According to optB86b-vdW on r2SCAN geometries, Au solute in nickel monosilicide (Pnma, no. 62) (rich limits set by the pure elements or spontaneous vacancies, ignoring other compounds) (remark: the same calculation in r2SCAN missed its lab check) has an equilibrium Ea for Si-vacancy-assisted diffusion from the ground-state site, Ni-rich of 2.15 eV and an activation energy for Si-vacancy-mediated diffusion at equilibrium under Si-rich conditions, referenced to the most stable site of 3.82 eV. At the RPBE//rev-vdW-DF2 level, tungsten(VI) dichloride dioxide (Pmc21, no. 26) (remark: not checked against measurements; has imaginary modes) shows a ΔfH at 298 K (harmonic) from W(s), O2(g) at 1 bar and Cl2(g) at 1 bar of -1.523 eV per atom. At the DFT (r2SCAN) level, the metal with the most spin at interstitial H (charge 0; with a neutral H atom or a hole on O) in non-crystalline In-Zn oxide of metal composition In:Zn = 2:1 (remark: a learned potential made the glass; the isotropic part lacks core polarization; such forms are almost never the stable ones; most sites ionize in HSE06) shows an isotropic ⁶⁷Zn hyperfine coupling (mean over 4 sites where that is Zn) of -51.0 MHz, an isotropic ⁶⁷Zn hyperfine coupling (lowest of 4 sites where that is Zn) of -76.0 MHz, an isotropic ⁶⁷Zn hyperfine coupling (highest of 4 sites where that is Zn) of -29.0 MHz and a scatter (1σ) of the isotropic ⁶⁷Zn hyperfine coupling (over 4 sites where that is Zn) of 23 MHz. At the RPBE level, a Sn_Ru center in B2 ruthenium aluminide (remark: not checked against measurements) shows a defect relaxation volume of 9.2 Å^3, a slope of the defect formation energy versus biaxial strain in the (001) plane (tensile positive) of -118 meV/% and a formation energy change per unit tensile strain under [100] uniaxial stress of -40 meV/%. At the r2SCAN+rVV10 level, lutetium-doped wurtzite GaN (8.33% of cation sites) (stress-free, one quasi-random Ga44Lu4N48 cell, uniform polarization reversal through the layered hexagonal structure) (remark: not checked against measurements) shows a ΔEsw (switching barrier) of 415.9 meV per formula unit, a relative energy of the reversed state (initial state = 0, dopants not redistributed) of 0.1 meV per formula unit and a half the switched polarization along c of 128.7 μC cm⁻². According to DFT (r2SCAN), the midpoint of the slip by 1/6[11-2] on (111) in a random fcc Au0.917In0.083 alloy (without segregation) (remark: not checked against measurements) has a gamma-surface energy (GSFE) of 51.3 mJ/m². According to r2SCAN+rVV10, monoclinic ZrO2 (P21/c) containing V substituents at 12.5% of cation sites, with charge neutrality kept by cation vacancies at 3.12% of cation sites (stress-free, one quasi-random Zr27V4O64 cell) (remark: not checked against measurements) has an energy relative to the polar o-phase (Pca2_1) of -38.6 meV per formula unit. At the r2SCAN+rVV10 level, a C atom (in C8H20MoN3; bonded to 3 H and C; one of 6 alike) of the adsorbed product of the step O-Mo(NtBu)2(NMe2)* + NH3 → O-Mo(NtBu)2(NH2)* + HNMe2 (earlier: Mo(NtBu)2(NMe2)2 binds at O-H and loses NMe2 as HNMe2) on α-cristobalite SiO2(101) with 4.9 single silanols per nm² (coverage 0.61 per nm²) (remark: the product may have lower forms) shows an internuclear distance of the carbon-hydrogen bond of 1.09 Å, a r(C-C) of 1.53 Å and a height along the surface normal, measured from the adsorbate-free slab's topmost heavy atom of 2.0 Å. According to DFT (r2SCAN), SnO2 (P42/mnm) with Cl on 3.12% of the O sites (1.7×10²¹ cm⁻³) (periodic array of neutral dopants, at the undoped r2SCAN lattice, site symmetry mm2, no spin-orbit coupling) (remark: not checked against measurements; another form is close in energy, and other methods may prefer it) has a Fermi energy measured from the bottom of the conduction band for rigid filling of the undoped host bands with as many electrons of 1.580 eV and a rigid-band density of states at the Fermi level of the undoped host at the same electron concentration of 2.3e+21 per eV per cm³. According to RPBE, tantalum metal (Im-3m, no. 229) (in tension along [111], other stresses relaxed) has a true stress at 10% elongation of 11.8 GPa, a true stress at 12.5% elongation of 13.4 GPa, a true stress at 15% elongation of 15.7 GPa, a true stress at 17.5% elongation of 18.0 GPa and a true stress at 20% elongation of 20.1 GPa. At the HSE06 on r2SCAN geometries level, an O atom (neighbours In at 2.12 Å (which has 4 O), In at 2.20 Å (5 O), Ga at 2.21 Å (4 O), In at 2.44 Å (5 O); 3.09 Å from the defect) at an O vacancy (charge +1; the missing O was bonded to 2 Ga and 1 Zn; nearest metals Ga at 1.8 Å, Zn at 2.1 Å, Ga at 2.5 Å, In at 3.4 Å and In at 3.7 Å) in InGaZnO4 in a low-density amorphous state at 5.24 g/cm³ (remark: not checked against measurements; a learned potential made the glass; this form is never the stable one in HSE06) shows a ¹⁷O Fermi contact term of -70.5 MHz, a smallest-magnitude principal value of the ¹⁷O hyperfine tensor of -57.5 MHz, an intermediate-magnitude principal value of the ¹⁷O hyperfine tensor of -57.8 MHz and a largest-magnitude principal value of the ¹⁷O hyperfine tensor of -96.2 MHz. According to ωB97M-V/C-PCM//B3LYP-D4, the aqueous cleavage of the Zn-O bond of Zn(OH)(H2O)2-OZn(OH)(H2O)2 (a cluster model of an oxide of In, Ga, Zn or Sn, such as IGZO or ITO) by water (helped by NH3) (3 further explicit waters, etchant at 1 mol/L, hydrolysis) (remark: this method missed its lab check; the metal has fewer neighbors than in many solids, so may react far more easily than its film; the metal may hold too few waters; ωB97M-V's barriers on metals are below measured ones; forms with a further bridge, which can be much lower, were left out) has a Δ‡G at 25 °C (greatest increase from the reactants or any preceding local minimum, counting those off the path) of 68.6 kJ mol⁻¹ and a log10 of the Eyring rate constant per bond (s⁻¹) at 25 °C and 1 M etchant of 0.8. According to PBEsol on HSE06 geometries, F on O's site next to interstitial H in HfZrO4 (Pc) (polar orthorhombic phase, Hf and Zr in alternate (001) planes, charge +1, spin 1/2, on the O site with 1 Hf and 2 Zr at a mean 2.11 Å, about C1 symmetry, nucleus: F with 2 Zr at 2.20 to 2.30 Å, 1 Hf at 2.25 Å and 1 O at 2.46 Å, part of the defect, 2.2 Å from the atom with the most spin) (remark: this charge is never the stable one) has an integrated spin magnetization in the atom's Voronoi volume of 0.013 electrons. At the r2SCAN+rVV10//rev-vdW-DF2 level, the dissociation step C2_ads → 2 C_ads on Rh(211) (remark: the same calculation in rev-vdW-DF2 missed its lab check; the slab's lower magnetic state isn't used) shows a forward activation barrier from the adsorbed reactant of 1.53 eV. According to ωB97X-D3(BJ), gaseous Mo(NH2)F5 has a molecular dipole moment of 4.16 D. According to r2SCAN+rVV10, NO on Se's site in free-standing monolayer 2H-MoSe2 (remark: the same atoms are lower as another defect; not checked against measurements) has a formation energy when neutral (from N2 gas, O2 gas and solid Se) of 0.99 eV.